First-principles data

Calculations on tetragonal Cu2InGaS4 in #82 with GGA-PBEsol yield a volume of 19.5 Å³/atom.
Calculations on tetragonal Rb2NaZrOF5 in #107 with r²SCAN yield a volume of 16.5 Å³/atom.
Calculations on tetragonal Cd5S2Se3 in #119 with PET-OMat-S (machine-learned potential) yield a volume of 28.3 Å³/atom.
With rVV10, we obtain for CdPbSSe in P-6m2 a volume of 25.5 Å³/atom.
With GGA-PBEsol, we obtain for tetragonal BeCu2SiS4 in #121 (+1% equibiaxial strain in (100)) a volume of 16.4 Å³/atom.
With MACE-MPA-0 (machine-learned potential), we obtain for orthorhombic Sc2TiN3 in #71 a volume of 10.8 Å³/atom.
With HSE, we obtain for tetragonal TiRh2Ga in #139 a volume of 13.9 Å³/atom.
Calculations on tetragonal V2MoRu in #123 with r²SCAN yield a volume of 13.8 Å³/atom.
With PET-OMat-S (machine-learned potential), we obtain for MoRh2Zn in P4/mmm a volume of 14.3 Å³/atom.
Calculations on tetragonal Cs2SnCl3I in #107 with GGA-PBEsol yield a volume of 39.5 Å³/atom.
Calculations on tetragonal Ga2S2Te in #109 with PET-OMAD-S (machine-learned potential) yield a volume of 25.1 Å³/atom.
Calculations on orthorhombic CuGaSTe in #24 with GGA-PBEsol yield a volume of 22.3 Å³/atom.
With HSE, we obtain for tetragonal HfZr5Rh4Cu2 in #107 (+1.5% equibiaxial strain in (110)) a volume of 17.5 Å³/atom.
Calculations on tetragonal ZrIr2Zn in #123 (+0.75% equibiaxial strain in (110)) with GGA-PBEsol yield a volume of 15.4 Å³/atom.
Calculations on rhombohedral TiAs2S6 in #146 with rVV10 yield a volume of 24.4 Å³/atom.
With HSE12s, we obtain for hexagonal PtZn3 in #194 a volume of 14.4 Å³/atom.